DFT results

amorphous oxide of In and Ga in the atomic ratio 1:1, Ga atom (neighbours O at 1.86, 1.93, 1.93, 1.94 and 2.01 Å; nearest metal In at 2.98 Å), defect-free, quenched sample 2 / LAK ΔSCF on r²SCAN geometries (remark: not checked against measurements; a learned potential made the glass) / core-level Ga 2p binding-energy shift (relative to its element's mean in the defect-free film) -0.34 eV
amorphous oxide of Ga and Zn in the atomic ratio 1:1, Ga atom (with a share of the trapped electrons; neighbours O at 1.89, 2.01 and 2.05 Å; nearest metal Zn at 2.41 Å; 2.92 Å from the defect) at interstitial H (charge -1; as a hydroxyl; nearest metals Ga at 2.4 Å, Zn at 2.4 Å, Ga at 2.7 Å, Ga at 2.8 Å and Ga at 2.8 Å) / HSE06 ΔSCF on r²SCAN geometries (remark: not checked against measurements; a learned potential made the glass; metals trap two of the electrons, and in HSE06 such forms are almost never as stable as charge +1; includes a lasting rearrangement of the glass; without the cell's charged background, about 0.2 eV higher per unit of positive charge) / core-level Ga 2p binding-energy shift (relative to its element's mean in the defect-free film) -0.78 eV
amorphous InGaZnO4 (cooled at 270 K/ps), Ga atom (with a share of the trapped electrons; neighbours O at 1.89, 1.93 and 1.98 Å; nearest metal Zn at 2.56 Å; 1.68 Å from the defect) at an O vacancy (charge 0; the missing O was bonded to 1 In, 1 Ga and 2 Zn; nearest metals Zn at 1.7 Å, Zn at 1.7 Å, Ga at 1.7 Å, In at 2.4 Å and In at 3.4 Å) / HSE06 ΔSCF on r²SCAN geometries (remark: not checked against measurements; a learned potential made the glass; includes a lasting rearrangement of the glass) / core-level Ga 2p binding-energy shift (relative to its element's mean in the defect-free film) -0.65 eV
In-Ga-Zn oxide (amorphous, 1:1:2 metal atomic ratio), Ga atom (with a share of the trapped electrons; neighbours O at 1.85, 1.85 and 1.87 Å; nearest metal In at 2.56 Å; 2.82 Å from the defect) at interstitial H (charge -1; as a hydroxyl; nearest metals Ga at 2.5 Å, In at 2.7 Å, Ga at 2.8 Å, In at 3.0 Å and Zn at 3.1 Å) / r²SCAN ΔSCF (remark: not checked against measurements; a learned potential made the glass; the structure isn't a minimum in HSE06; metals trap two of the electrons, and in HSE06 such forms are almost never as stable as charge +1; includes a lasting rearrangement of the glass; without the cell's charged background, about 0.2 eV higher per unit of positive charge) / core-level Ga 2p binding-energy shift (relative to its element's mean in the defect-free film) -0.50 eV
amorphous In-Ga-Zn oxide (In:Ga:Zn = 1:3:6), nearest metal to an H on metal at an O vacancy holding one H (charge -1; with two electrons trapped on metals) / LAK ΔSCF on r²SCAN geometries (remark: not checked against measurements; a learned potential made the glass; without the cell's charged background, about 0.2 eV higher per unit of positive charge; some sites may ionize in a larger cell; most sites are probably less stable than at charge +1) / core-level Ga 2p binding-energy shift (relative to its element's mean in the defect-free film, mean over 6 sites where that is Ga) 0.17 eV / core-level Ga 2p binding-energy shift (relative to its element's mean in the defect-free film, lowest of 6 sites where that is Ga) -0.27 eV / core-level Ga 2p binding-energy shift (relative to its element's mean in the defect-free film, highest of 6 sites where that is Ga) 0.50 eV
amorphous Ga2O3, nearest metal to an H on metal at an O vacancy holding two H (charge 0) / LAK ΔSCF on r²SCAN geometries (remark: not checked against measurements; a learned potential made the glass) / core-level Ga 2p binding-energy shift (relative to its element's mean in the defect-free film, mean over 8 sites where that is Ga) 0.08 eV / core-level Ga 2p binding-energy shift (relative to its element's mean in the defect-free film, lowest of 8 sites where that is Ga) -0.37 eV / core-level Ga 2p binding-energy shift (relative to its element's mean in the defect-free film, highest of 8 sites where that is Ga) 0.64 eV / scatter (1σ) of the core-level Ga 2p binding-energy shift (over 8 sites where that is Ga) 0.34 eV
In-Ga-Zn oxide (amorphous, 4:2:3 metal atomic ratio), Ga atom (neighbours O at 1.82, 1.87 and 1.89 Å; H at 1.58 Å; nearest metal Zn at 3.20 Å; 1.58 Å from the defect) at an O vacancy holding one H (charge -1; as H on metal; the missing O was bonded to 1 In, 1 Ga and 2 Zn; nearest metals In at 1.4 Å, In at 2.1 Å, In at 2.1 Å, Zn at 3.0 Å and Ga at 3.4 Å) / HSE06 ΔSCF on r²SCAN geometries (remark: not checked against measurements; a learned potential made the glass; metals trap two of the electrons, and in HSE06 such forms are almost never as stable as charge +1; without the cell's charged background, about 0.2 eV higher per unit of positive charge) / core-level Ga 2p binding-energy shift (relative to its element's mean in the defect-free film) 0.22 eV
In-Ga-Zn oxide (amorphous, 1:3:2 metal atomic ratio), Ga atom (with a share of the trapped electrons; neighbours O at 1.85, 1.85 and 1.86 Å; nearest metal In at 2.67 Å; 1.6 Å from the defect) at an O vacancy (charge 0; the missing O was bonded to 2 In, 1 Ga and 1 Zn; nearest metals In at 1.4 Å, Ga at 1.6 Å, In at 2.5 Å, Zn at 2.6 Å and Ga at 3.7 Å) / r²SCAN ΔSCF (remark: not checked against measurements; a learned potential made the glass) / core-level Ga 2p binding-energy shift (relative to its element's mean in the defect-free film) -0.50 eV
polar-oriented GaN with SiO2 overlayers, Ga atom (bonded to 1 H at 1.54 Å and 3 O at 1.87 to 1.92 Å; bonded to the added H; 2.2 Å into the amorphous SiO2 from the interface at the N face (000-1) of GaN) at interstitial H (charge -1; 3.7 Å into the amorphous SiO2 from the interface at the N face (000-1) of GaN) in a stack / PBEsol ΔSCF on HSE06 geometries (remark: atoms' shifts narrowly missed their lab check; one small model of the interface; not converged with the cell's size) / core-level Ga 2p binding-energy shift (relative to the same atom without the defect) -1.06 eV / initial-state part of the Ga 2p shift (relative to the same atom without the defect) -1.19 eV
In-Ga-Zn oxide (amorphous, 2:1:1 metal atomic ratio), Ga atom (neighbours O at 1.79, 1.83, 1.85 and 1.89 Å; nearest metal Zn at 3.06 Å), defect-free, quenched sample 5 / LAK ΔSCF on r²SCAN geometries (remark: not checked against measurements; a learned potential made the glass) / core-level Ga 2p binding-energy shift (relative to its element's mean in the defect-free film) -0.28 eV
wurtzite GaN (P63mc), Al on Ga's site next to interstitial H, charge +1, atom: Ga with 4 N at 1.88 to 2.43 Å and 1 H at 1.92 Å, 1.9 Å from the defect / r²SCAN ΔSCF (remark: such values missed their lab check, which had only other elements) / core-level Ga 2p binding-energy shift (relative to the perfect crystal) 1.18 eV / initial-state part of the Ga 2p shift (relative to the perfect crystal) 1.30 eV / final-state (screening) part of the Ga 2p shift (relative to the perfect crystal) -0.12 eV
In-Ga-Zn oxide (amorphous, 1:1:4 metal atomic ratio), nearest metal to an H on metal at an O vacancy holding one H (charge -1; with two electrons trapped on metals) / LAK ΔSCF on r²SCAN geometries (remark: not checked against measurements; a learned potential made the glass; without the cell's charged background, about 0.2 eV higher per unit of positive charge; most sites may ionize in a larger cell; some sites include a lasting rearrangement of the glass; most sites are probably less stable than at charge +1) / core-level Ga 2p binding-energy shift (relative to its element's mean in the defect-free film, mean over 4 sites where that is Ga) -0.01 eV / core-level Ga 2p binding-energy shift (relative to its element's mean in the defect-free film, lowest of 4 sites where that is Ga) -0.26 eV / core-level Ga 2p binding-energy shift (relative to its element's mean in the defect-free film, highest of 4 sites where that is Ga) 0.23 eV / core-level Zn 2p binding-energy shift (relative to its element's mean in the defect-free film, mean over 8 sites where that is Zn) 0.16 eV / core-level Zn 2p binding-energy shift (relative to its element's mean in the defect-free film, lowest of 8 sites where that is Zn) -0.20 eV / core-level Zn 2p binding-energy shift (relative to its element's mean in the defect-free film, highest of 8 sites where that is Zn) 0.62 eV
In-Ga-Zn oxide (amorphous, 4:1:1 metal atomic ratio), metal with a share of the trapped electrons at an O vacancy (charge 0) / r²SCAN ΔSCF (remark: not checked against measurements; a learned potential made the glass; some sites aren't minima in HSE06) / core-level Ga 2p binding-energy shift (relative to its element's mean in the defect-free film, mean over 5 sites where that is Ga) -0.24 eV / core-level Ga 2p binding-energy shift (relative to its element's mean in the defect-free film, lowest of 5 sites where that is Ga) -0.34 eV / core-level Ga 2p binding-energy shift (relative to its element's mean in the defect-free film, highest of 5 sites where that is Ga) -0.09 eV / scatter (1σ) of the core-level Ga 2p binding-energy shift (over 5 sites where that is Ga) 0.10 eV